{"formula": "trigonal Au-Ag compound AuAg2", "sg": "P-3m1", "case": "indium atom occupying a silver lattice site (In_Ag), with 12.5% indium", "xc": "DFT-PBE", "electronic density of states near the Fermi level (within about 0.4 eV) [states/eV per atom]": 0.268}
{"formula": "1T-titanium disulfide", "case": "neutral sulfur self-interstitial (S_i), +1.5% biaxial strain in the (0001) plane, 27-atom supercell", "xc": "GFN1-xTB (tight binding)", "remark": "doubtful: the average over energy may be far from the value at the Fermi level itself, and can even change the other way", "electronic density of states near the Fermi level (within about 0.4 eV) [states/eV per atom]": 0.611}
{"formula": "β-silicon nitride", "case": "carbon atom occupying a nitrogen lattice site (C_N) (site 2 of 2), sublattice concentration 1/24", "xc": "DFT-PBE", "total magnetization of the cell [μ_B]": 0.999, "maximum atom-resolved spin moment [μ_B]": 0.358}
{"formula": "Si2GeSn", "sg": "P3m1", "case": "(11-20) surface, 10.3 Å film, hydrogen-capped", "xc": "HSEsol", "calculated E_g (direct) [eV]": 1.936}
{"formula": "trigonal GaAlInN3 (gallium aluminum indium nitride)", "sg": "P3m1", "case": "(11-20) facet, 6.1-Å-thick slab", "xc": "DFT-PBEsol", "calculated E_gap [eV]": 0.0}
{"formula": "monoclinic In6P4SbAs", "sg": "Pm", "case": "neutral antimony-on-indium antisite defect (Sb_In) (site 1 of 6), pure-element reservoirs, 24-atom supercell", "xc": "MACE-MPA-0 (machine-learned potential)", "defect formation enthalpy ΔH_f [eV]": 1.3}
{"formula": "Cd2Hg3SeTe4", "sg": "Imm2", "case": "(100) surface, 6.8 Å film", "xc": "DFT-PBEsol", "ionization energy [eV]": 5.1}
{"formula": "corundum-type gallium oxide", "xc": "PBE+D3(BJ)", "calculated E_g (direct) [eV]": 2.486, "experimental value": "smallest direct gap = 5.3 eV (α (corundum))"}